Computed values

compound; space group; system; functional; remark; result
interstitially dissolved carbon at the asymmetric 70° boundary between (10 -6 -4 1) and (8 -6 -2 -9) facing planes in hcp ruthenium; -; MLIP stability rank 59/94 (rank 1 most stable), solute coverage 0.99 atoms/nm²; GGA-PBEsol; not checked against measurements; solute energy relative to that at its most favourable site in bulk Ru (negative values indicate a segregation tendency) -0.05 eV
2×1 reconstruction of the clean Si(001) surface; -; reaction SbH3(g) → SbH2* + H* (dissociative adsorption) at neighbouring atoms of two dimers in one row (bare Ge and bare Ge), 2.36 nm² surface cell; HSE06-D3(BJ)//r2SCAN+rVV10; not checked against measurements; E_rxn (product vs. separated reactants) -2.01 eV
short-circuited Ru(0001)/Hf₀.₅Zr₀.₅O₂(111)/Ru(0001) capacitor with a polar Pca2_1 film; -; 6 cation planes thick, ordered alloy, hcp Ru strained to fit the film, abrupt single-domain model, polarization counted from cubic fluorite, polarized from bottom to top, with one O vacancy just under cation plane 2 from the bottom (by its place in the cubic fluorite), on a site that is fourfold in the bulk, one per 45 Å², neutral cell; r2SCAN+rVV10; not checked against measurements; "defect formation energy of the vacancy (chemical potential from O₂ at 0 K, no correction applied) 6.25 eV; defect-induced Bader electron gain of the bottom electrode's own atoms 0.44; Bader electron transfer ΔN (defect → top-electrode atoms) 0.14"
Ni-Al compound NiAl; Pm-3m; random distribution of interstitial nitrogen, 11.8 defects per 100 lattice sites, static lattice, directionally averaged; PBEsol + Kubo-Greenwood; not checked against measurements; "residual resistivity ρ_0 158 μΩ cm; specific residual resistivity of the defects ρ_0/c 13 μΩ cm per % of sites"
free pair of neutral cadmium and iridium atoms; -; spin treatment: unrestricted, state: lowest found; scalar-relativistic ωB97M-V; unlike r2SCAN's; "2M_S at R = 0.45 Å 3; 2M_S at R = 2.2 Å 1"
bare RuAl (110) substrate; -; "surface Al atom (bonded to 6 Ru and 4 Al, and to Ru of the adsorbate; 0.3 Å below the adsorbate-free surface's top heavy atom) beside intact adsorbed (benzene)(1,3-cyclohexadiene)ruthenium, adsorbed at an areal density of 1.00/nm²"; r2SCAN on r2SCAN+rVV10 geometries; "partly dissociated, with a bond stretched by over 18%; at best metastable, as a reacted form is lower"; "ground-state q_Bader(Al) 1.89 e; Bader charge on core-ionised Al, counting the hole's positive charge 0.46 e"
Si-I; -; Tc_Si, charge 0, spin 1/2, about D2d symmetry, nucleus: Tc with 4 Si at 2.37 Å, part of the defect and with the most spin; DD-PBE0 on HSE06 geometries; not checked against measurements; quadrupole coupling eQVzz/h of ⁹⁹Tc -31.3 MHz
[TaO(C₂H₄NO₂)₂(OH)(H₂O)](aq); -; "distorted pentagonal bipyramidal, singlet, ligand bound by 2 amine N and 2 carboxyl O; ligand, in any protonation state: glycinate"; ωB97M-V/SMD//B3LYP-D4 with no outer waters; -; "HOMO level -10.425 eV; lowest unoccupied MO energy (orbital may be spatially diffuse) 0.717 eV; implicit-solvent free energy of solvation -202.5 kJ mol⁻¹; electric dipole moment (μ) 8.82 D"
gas-phase dissociative ionization e⁻ + SnCl3(NHMe) → SnCl3 + NHMe⁺ (rearranged) + 2 e⁻; -; -; ωB97M-V//ωB97X-D3(BJ); not checked against measurements; thermochemical threshold at 0 K 8.67 eV
SiCl₄ adsorbed on the α-quartz SiO₂ (0001) surface (9.7 geminal silanols nm⁻²); -; associative (non-dissociative) adsorption at 0.70 nm⁻²; HSE06-D3//r2SCAN+rVV10; the same calculation in r2SCAN+rVV10 missed its lab check; adsorption energy (negative if bound) -0.41 eV
amorphous In-Ga-O with In:Ga = 1:1; -; "O atom (bonded to 2 In and 1 Ga; 3.44 Å from the defect) at interstitial H (charge -1; as H on metal; nearest metals In at 1.8 Å, Ga at 2.3 Å, Ga at 2.9 Å, In at 3.0 Å and Ga at 3.2 Å)"; r²SCAN; "not checked against measurements; a learned potential made the glass; usually not the lowest form at this charge; without the cell's charged background, about 0.2 eV higher per unit of positive charge; with the core hole its sign may differ"; "initial-state O 1s core-level binding energy shift relative to the O average in the defect-free film -0.19 eV; ΔE_B(O 1s, initial state) with respect to the same site in the defect-free cell -0.08 eV"
NiSi(010) (Pnma, b < a and b < c) with 3.5 Br atoms per nm² adsorbed on the clean surface; -; reaction HBr(g) → Br(surface) + 1/2 H2(g), 1.13 nm² surface cell; r2SCAN+rVV10; "not checked against measurements; a rebuilt layer, which a real surface needn't reach; the starting surface has a lower form"; average reaction energy from zero to this coverage -1.58 eV